Computed values

Task: estimate the DFT (r2SCAN) result for the (001) surface of CaC2-type yttrium dicarbide (film 12.3 angstroms in thickness).
Answer: mean nearest-neighbour distance 1.658 angstrom, vertical distance between the film's topmost and bottommost nuclei 10.53 angstrom and minimum distance between any two atoms 1.289 angstrom

Task: estimate the DFT (r2SCAN) result for the (010) surface of Au6Ag2Ge (Cmmm, No. 65) (film 14.1 angstroms in thickness).
Answer: mean nearest-neighbour distance 2.751 angstrom, vertical distance between the film's topmost and bottommost nuclei 12.05 angstrom and minimum distance between any two atoms 2.690 angstrom

Q: What does DFT (r2SCAN) give for the (001) surface of PtAu5Cu6 (Immm, No. 71) (film 5.9 angstroms in thickness)?
A: The mean nearest-neighbour distance is 2.639 angstrom, the vertical distance between the film's topmost and bottommost nuclei is 4.049 angstrom and the minimum distance between any two atoms is 2.593 angstrom.

Q: What does DFT (r2SCAN) give for the (110) surface of Sr4Cu2Al3 (C2/m, No. 12) (film 11.7 angstroms in thickness)?
A: The mean nearest-neighbour distance is 2.751 angstrom, the vertical distance between the film's topmost and bottommost nuclei is 10.93 angstrom and the minimum distance between any two atoms is 2.316 angstrom.

Task: estimate the DFT (r2SCAN) result for the (111) surface of vanadium (Im-3m, No. 229) (film 7.7 angstroms in thickness).
Answer: mean nearest-neighbour distance 2.382 angstrom, vertical distance between the film's topmost and bottommost nuclei 6.285 angstrom and minimum distance between any two atoms 2.292 angstrom

Task: estimate the DFT (r2SCAN) result for the (010) surface of RbKAu2 (Amm2, No. 38) (film 9.3 angstroms in thickness).
Answer: mean nearest-neighbour distance 3.029 angstrom, vertical distance between the film's topmost and bottommost nuclei 7.299 angstrom and minimum distance between any two atoms 2.767 angstrom

Q: What does hybrid DFT (HSE06) give for the (101) surface of AcZnAsO (P4/nmm) (7.6 Å film)?
A: The mean nearest-neighbour distance is 2.447 angstrom, the vertical distance between the film's topmost and bottommost nuclei is 6.848 angstrom and the minimum distance between any two atoms is 2.385 angstrom.

Q: What does DFT (r2SCAN) give for the (100) surface of Rh3NiB2 (C2/m, No. 12) (film 10.9 angstroms in thickness)?
A: The mean nearest-neighbour distance is 2.089 angstrom, the vertical distance between the film's topmost and bottommost nuclei is 9.645 angstrom and the minimum distance between any two atoms is 2.042 angstrom.

Task: estimate the DFT (r2SCAN) result for the (010) surface of Fe3Si4 (C2/m, No. 12) (film 9.0 angstroms in thickness).
Answer: mean nearest-neighbour distance 2.330 angstrom, vertical distance between the film's topmost and bottommost nuclei 7.494 angstrom and minimum distance between any two atoms 2.309 angstrom

Q: What does DFT (r2SCAN) give for the (100) surface of rammelsbergite (nickel diarsenide) (film 7.1 angstroms in thickness)?
A: The mean nearest-neighbour distance is 2.286 angstrom, the vertical distance between the film's topmost and bottommost nuclei is 6.627 angstrom and the minimum distance between any two atoms is 2.248 angstrom.

Task: estimate the DFT (r2SCAN) result for the (11-20) surface of Ti4Ru (R-3m, No. 166) (film 4.4 angstroms in thickness).
Answer: mean nearest-neighbour distance 2.477 angstrom, vertical distance between the film's topmost and bottommost nuclei 2.252 angstrom and minimum distance between any two atoms 2.444 angstrom

Task: estimate the DFT (r2SCAN) result for the (110) surface of Ta2WMo3N4 (P4mm, No. 99) (film 4.2 angstroms in thickness).
Answer: mean nearest-neighbour distance 2.096 angstrom, vertical distance between the film's topmost and bottommost nuclei 2.578 angstrom and minimum distance between any two atoms 2.048 angstrom

Q: What does hybrid DFT (HSE06) give for the (110) surface of Cd2SeTe (Pmc2_1, No. 26) (film 11.5 angstroms in thickness)?
A: The mean nearest-neighbour distance is 2.661 angstrom, the vertical distance between the film's topmost and bottommost nuclei is 9.773 angstrom and the minimum distance between any two atoms is 2.532 angstrom.

Task: estimate the DFT (r2SCAN) result for the (110) surface of BaCu4P2 (C2/m, No. 12) (film 11.4 angstroms in thickness).
Answer: mean nearest-neighbour distance 2.387 angstrom, vertical distance between the film's topmost and bottommost nuclei 10.65 angstrom and minimum distance between any two atoms 2.187 angstrom

Task: estimate the DFT (r2SCAN) result for the (110) surface of niobium nitride (I4_1md, No. 109) (film 4.1 angstroms in thickness).
Answer: mean nearest-neighbour distance 2.082 angstrom, vertical distance between the film's topmost and bottommost nuclei 2.872 angstrom and minimum distance between any two atoms 2.050 angstrom

Task: estimate the DFT (r2SCAN) result for the (100) surface of Zr5NbC5 (C2/m, No. 12) (film 4.9 angstroms in thickness).
Answer: mean nearest-neighbour distance 2.222 angstrom, vertical distance between the film's topmost and bottommost nuclei 3.459 angstrom and minimum distance between any two atoms 2.202 angstrom

Q: What does DFT (PBEsol) give for the (11-20) surface of delafossite PdCoO2 (R-3m) (7.0 Å film)?
A: The mean nearest-neighbour distance is 1.880 angstrom, the vertical distance between the film's topmost and bottommost nuclei is 5.599 angstrom and the minimum distance between any two atoms is 1.806 angstrom.

Q: What does r²SCAN+D3(BJ) give for an isolated sheet of HfSSe (P2_1/m, No. 11) (1 layer thick)?
A: The mean nearest-neighbour distance is 2.570 angstrom, the thickness t measured between outermost atomic centres is 3.252 angstrom, the lattice constant a is 3.692 angstrom and the unit-cell edge length b is 12.76 angstrom.

Q: What does hybrid DFT (HSE06) give for the (010) surface of Cd3Zn2Te5 (Cm, No. 8) (film 8.9 angstroms in thickness)?
A: The mean nearest-neighbour distance is 2.677 angstrom, the vertical distance between the film's topmost and bottommost nuclei is 7.343 angstrom and the minimum distance between any two atoms is 2.602 angstrom.

Task: estimate the DFT (r2SCAN) result for the (0001) surface of hafnium digermanide (P6_222, No. 180) (film 7.0 angstroms in thickness).
Answer: mean nearest-neighbour distance 2.705 angstrom, vertical distance between the film's topmost and bottommost nuclei 4.668 angstrom and minimum distance between any two atoms 2.688 angstrom

Q: What does DFT (r2SCAN) give for the (10-11) surface of CaMg6Zn6 (P6/mmm, No. 191) (film 4.2 angstroms in thickness)?
A: The mean nearest-neighbour distance is 2.756 angstrom, the vertical distance between the film's topmost and bottommost nuclei is 3.466 angstrom and the minimum distance between any two atoms is 2.604 angstrom.

Task: estimate the DFT (r2SCAN) result for the (100) surface of SrMgPd2Ga (I-4m2, No. 119) (film 8.4 angstroms in thickness).
Answer: mean nearest-neighbour distance 2.664 angstrom, vertical distance between the film's topmost and bottommost nuclei 6.706 angstrom and minimum distance between any two atoms 2.489 angstrom

Q: What does DFT (r2SCAN) give for the (101) surface of BaIr2B2 (I4/mmm, No. 139) (film 3.7 angstroms in thickness)?
A: The mean nearest-neighbour distance is 2.277 angstrom, the vertical distance between the film's topmost and bottommost nuclei is 2.327 angstrom and the minimum distance between any two atoms is 2.029 angstrom.

Task: estimate the DFT (r2SCAN) result for the (10-10) surface of BaRh2Sb (R-3m, No. 166) (film 3.9 angstroms in thickness).
Answer: mean nearest-neighbour distance 2.717 angstrom, vertical distance between the film's topmost and bottommost nuclei 4.069 angstrom and minimum distance between any two atoms 2.535 angstrom

Task: estimate the DFT (r2SCAN) result for the (11-20) surface of BaRhTeO6 (P312, No. 149) (film 10.5 angstroms in thickness).
Answer: mean nearest-neighbour distance 1.964 angstrom, vertical distance between the film's topmost and bottommost nuclei 10.34 angstrom and minimum distance between any two atoms 1.738 angstrom

Task: estimate the DFT (r2SCAN) result for the (001) surface of Zr2Ni7 (C2/m) (11.9 Å film).
Answer: mean nearest-neighbour distance 2.445 angstrom, vertical distance between the film's topmost and bottommost nuclei 10.01 angstrom and minimum distance between any two atoms 2.324 angstrom

Task: estimate the DFT (PBEsol) result for a (110) film of NiAlP (about 12 Å thick (on the ordered crystal's own axes), with Tl for the outermost Al).
Answer: mean nearest-neighbour distance 2.336 angstrom, thickness t measured between outermost atomic centres 11.54 angstrom and nearest-neighbor distance between a substituted site and the rest of the film 2.798 angstrom

Task: estimate the DFT (r2SCAN) result for the (110) surface of Ba5AuAg4 (P4/mmm, No. 123) (film 11.3 angstroms in thickness).
Answer: mean nearest-neighbour distance 3.349 angstrom, vertical distance between the film's topmost and bottommost nuclei 8.962 angstrom and minimum distance between any two atoms 3.283 angstrom

Q: What does hybrid DFT (HSE06) give for the (0001) surface of trigonal Na3InCl6 (P-31c, No. 163) (film 6.2 angstroms in thickness)?
A: The mean nearest-neighbour distance is 2.576 angstrom, the vertical distance between the film's topmost and bottommost nuclei is 3.966 angstrom and the minimum distance between any two atoms is 2.533 angstrom.

Task: estimate the DFT (r2SCAN) result for the (010) surface of Mo2Si3C5 (Imm2, No. 44) (film 7.6 angstroms in thickness).
Answer: mean nearest-neighbour distance 1.857 angstrom, vertical distance between the film's topmost and bottommost nuclei 6.383 angstrom and minimum distance between any two atoms 1.796 angstrom

Q: What does DFT (PBEsol) give for a thin (110)-oriented layer of Pt3Cu (roughly 10 Å in thickness, a {100} face of the cubic parent, outermost platinum substituted with palladium)?
A: The mean nearest-neighbour distance is 2.613 angstrom, the thickness t measured between outermost atomic centres is 7.702 angstrom and the nearest-neighbor distance between a substituted site and the rest of the film is 2.606 angstrom.

Task: estimate the DFT (PBEsol) result for a thin (11-20)-oriented layer of Au2InSn (roughly 8 angstroms thick, using the ordered phase's crystallographic axes, outermost indium atoms replaced by silver).
Answer: mean nearest-neighbour distance 2.742 angstrom, thickness t measured between outermost atomic centres 5.660 angstrom and nearest-neighbor distance between a substituted site and the rest of the film 2.785 angstrom